First-principles data

DFT (r2SCAN) predicts that an O atom (bonded to 2 Ga and 1 Zn at 1.83 to 2.00 Å) in a-InGaZnO4 obtained at a quenching rate of 270 K ps⁻¹ (non-defective cell, melt-quench realization 7) (remark: such values missed their lab check; a learned potential made the glass) has a ¹⁷O quadrupole coupling constant (C_Q) of 5.65 MHz and an asymmetry parameter of the nuclear quadrupole interaction of 0.77.